Computed values

CaY2Be2Si2O10 (P21/c) by r2SCAN => density ρ 4.09 g/cm^3, E_hull (compound itself excluded from the hull) 26 meV per atom, cohesive energy E_c 6.65 eV per atom
Ti15TeO32 (Cm) by r2SCAN => net magnetic moment μ 0.00 Bohr magnetons per atom
Cu8Cd15In8BPS31 (P1) by r2SCANh => density ρ 4.75 g/cm^3, E_hull (compound itself excluded from the hull) 43 meV per atom
YThSi2 (P21/m), (210) slab by r2SCAN (remark: on (210), next to Si and Th, at a higher saddle than the lowest, with the bond at 1.25 Å) => transition-state (TS) energy for N2 splitting at the r2SCAN level -0.10 eV
Zr3Si4Se (I-4m2) by r2SCAN => net magnetic moment μ 0.00 Bohr magnetons per atom
Pt2Be2Zn (P4/mbm) by revTPSS => density ρ 13.28 g/cm^3, Fermi-level density of states 0.23 per eV per atom
CuHgInTe3 (Cm) by the study of doping limits (r2SCAN+rVV10, against HSE06's band edges) => n-type pinning energy below the CBM 0.14 eV, p-type pinning energy relative to the VBM -0.05 eV
K3GeTe3 (C2/c) by DD-r2SCANH with spin-orbit coupling => theoretical E_g 2.38 eV
Bi4Ti3O12 (I-43d) by r2SCAN => bulk modulus K 43 GPa
Zr6Al4N3 (Cmcm) by LDA => bulk modulus K 162 GPa
full-Heusler Ni2HfSn, (110) slab by r2SCAN (remark: on (110), C next to Hf, H to Hf and Ni) => dissociative adsorption barrier of gas-phase CH4 (r2SCAN) 0.49 eV, r2SCAN activation energy for dissociation of adsorbed CH4 0.77 eV, transition-state (TS) energy for CH4 splitting at the r2SCAN level 0.49 eV, dissociative chemisorption energy of CH4 with fragments on neighbouring sites at the r²SCAN level -0.50 eV
Tb3BiO6 (Ia-3) by HSE06 (remark: 4f levels left out) => theoretical E_g 3.51 eV
YBe2AlB12 (C2/c) by r2SCAN => shear modulus G 182 GPa, Young's modulus (Y) 415 GPa
Na3Pd4Ge4 (I-43m) by r2SCAN => atomic volume 20.2 Å³ per atom
ZnTa3S6 (P21/m), (021) surface by PBEsol => γ_surf 0.54 J m⁻²
AgIn5Te4Se4 (P-42m) by r2SCAN+rVV10 => E_form -0.51 eV per atom
Pt2CuB (Cmcm), (130) slab by r2SCAN => work function Φ 5.30 eV
BaB2O4 (P21/c) by r2SCAN+rVV10 => E_form -2.95 eV per atom
NbFeGa2 (Pbam) by r2SCAN => largest atom-resolved magnetic moment 2.52 Bohr magnetons, saturation magnetic polarisation J_s 0.00 T, magnitude of the spin polarization at the Fermi level 0.00 %, energetic preference for ferromagnetism over the lowest-lying alternative ordering -5.5 meV per magnetic atom
RbAlTe2 (C2/c) by r2SCAN+rVV10 => theoretical E_g 2.50 eV
CaY2O4 (Pnma), (100) slab by r2SCAN => γ_surf 1.11 J m⁻²
Sr(NO3)2 (Pa-3), (111) surface by r2SCAN+rVV10 => γ_surf 0.37 J m⁻²
Cu2SiS3 (C2), (100) slab, slab: large by the study of adsorption in HSE06+D4 (starting from r2SCAN's structures) (remark: at this coverage) => adsorption energy of hydrogen from HSE06 with the D4 dispersion correction -0.31 eV
AlSe (P-62c) by r2SCAN+rVV10 => sliding energy barrier 0.29 meV/Å^2, energy barrier for interlayer sliding at the more resistant gap if two exist 0.29 meV/Å^2